DFT results

formula  symmetry  case  expt.  method  remark  result
UGeSe  I4/mmm  +1.5% uniaxial strain parallel to [001]  unstrained UGeSe (UGeTe type, I4/mmm): ordered moment = 0.3 μB (for U)  PBEsol  -  DOS within ~0.2 eV of E_F 1.734 states/eV per atom; spin polarization near the Fermi level 75.57 %; highest spin magnetic moment among all atomic sites 1.688 Bohr magnetons; energy relative to the unstrained structure 1.400 meV atom⁻¹; σ (uniaxial, tension positive) 1.556 GPa
ZrTaPt8  Cmmm  -  -  HSE06  doubtful: the k-mesh, or the interpolation on it, may be too coarse  DOS within ~0.2 eV of E_F 0.758 states/eV per atom
Zr2ScN  P63/mmc  -  -  optB88-vdW  -  DOS within ~0.2 eV of E_F 1.115 states/eV per atom
Si5CSn4  R3m  6 GPa  -  LDA  -  DOS within ~0.2 eV of E_F 0.095 states/eV per atom
AuCd2SnBi  P3m1  -  -  SCAN+rVV10  -  DOS within ~0.2 eV of E_F 0.430 states/eV per atom
Bi2Te3-type indium sesquitelluride  -  +1.5% uniaxial strain parallel to [11-20]  -  OFR2  -  DOS within ~0.2 eV of E_F 0.259 states/eV per atom
CoInSn  P4mm  4 GPa  -  PBEsol  -  DOS within ~0.2 eV of E_F 0.581 states/eV per atom; spin polarization near the Fermi level -15.29 %; highest spin magnetic moment among all atomic sites 0.564 Bohr magnetons
Li3Mg  I4/mmm  -  -  LDA  -  DOS within ~0.2 eV of E_F 0.452 states/eV per atom; Fermi velocity averaged over the Fermi surface 8.340 10⁵ m/s
SrFe2Se4  I4/m  under biaxial strain of +2.4% in the (001) plane  -  PBEsol+SOC  -  DOS within ~0.2 eV of E_F 0.716 states/eV per atom; highest spin magnetic moment among all atomic sites 0.577 Bohr magnetons; magnitude of the largest atomic orbital magnetic moment 0.059 Bohr magnetons
TaGeW2Si2  Amm2  at 10 GPa  -  r²SCAN  -  DOS within ~0.2 eV of E_F 0.530 states/eV per atom
W2Co2NiRh  C2  under biaxial strain of -1.6% in the (001) plane  -  r²SCAN  -  DOS within ~0.2 eV of E_F 0.947 states/eV per atom; average of the two in-plane principal stresses (tension taken as positive) -9.829 GPa
Co2Pd3Fe  Pmm2  -  -  PBEsol  -  DOS within ~0.2 eV of E_F 1.000 states/eV per atom; spin polarization near the Fermi level -73.12 %; highest spin magnetic moment among all atomic sites 3.034 Bohr magnetons
TiNb4  C2/m  -0.8% uniaxial strain parallel to [100]  -  PBEsol  -  DOS within ~0.2 eV of E_F 1.489 states/eV per atom; energy relative to the unstrained structure 0.512 meV atom⁻¹; σ (uniaxial, tension positive) -0.945 GPa
ordered Sn0.25Ge0.75  P-4m2  -  -  r²SCAN  -  DOS within ~0.2 eV of E_F 0.032 states/eV per atom
K2RuCl6  P-3m1  -  -  r²SCAN  -  DOS within ~0.2 eV of E_F 0.475 states/eV per atom; spin polarization near the Fermi level -100 %
CdTiGa2  P4/mmm  -  -  r²SCAN  -  DOS within ~0.2 eV of E_F 0.323 states/eV per atom; Fermi velocity averaged over the Fermi surface 6.455 10⁵ m/s; Voigt–Reuss–Hill shear modulus 53.26 GPa; Hill Young's modulus E_H 136.2 GPa; c11 172.1 GPa; c12 68.31 GPa
CoNiAgCu  Pmm2  +1% uniaxial strain parallel to [001]  -  LDA  -  DOS within ~0.2 eV of E_F 1.140 states/eV per atom; Fermi velocity averaged over the Fermi surface 2.377 10⁵ m/s; spin polarization near the Fermi level -64.42 %; highest spin magnetic moment among all atomic sites 1.549 Bohr magnetons; magnetocrystalline anisotropy energy (positive for an easy axis) 0.068 meV atom⁻¹; magnetocrystalline anisotropy constant K (K > 0 for an easy axis) 0.913 MJ/m³
Ba2InAsP  P21/m  0.5 GPa  -  LDA  -  DOS within ~0.2 eV of E_F 0.427 states/eV per atom
Ta4SnC2Se  P-6m2  +3% uniaxial strain parallel to [1-100]  -  v2-sregTM  -  DOS within ~0.2 eV of E_F 0.351 states/eV per atom
Ni3Pt4Cu  P4/mmm  -  -  MS0  -  DOS within ~0.2 eV of E_F 0.661 states/eV per atom; spin polarization near the Fermi level -43.65 %; highest spin magnetic moment among all atomic sites 1.120 Bohr magnetons
Ti3Mo4  I4/mmm  -  -  WC  -  DOS within ~0.2 eV of E_F 1.083 states/eV per atom
Co2Ni3Pd3  P2/m  -2% uniaxial strain parallel to [010]  -  PBEsol  -  DOS within ~0.2 eV of E_F 1.140 states/eV per atom; spin polarization near the Fermi level -66.89 %; highest spin magnetic moment among all atomic sites 1.832 Bohr magnetons; energy relative to the unstrained structure 4.004 meV atom⁻¹; σ (uniaxial, tension positive) -5.611 GPa
MnPdP  P-62m  UUD spin structure  -  r²SCAN  -  DOS within ~0.2 eV of E_F 0.499 states/eV per atom; spin polarization near the Fermi level 11.32 %; highest spin magnetic moment among all atomic sites 3.922 Bohr magnetons
Mg3Pt2In2  R-3m  -  -  r2SCAN+rVV10  -  DOS within ~0.2 eV of E_F 0.277 states/eV per atom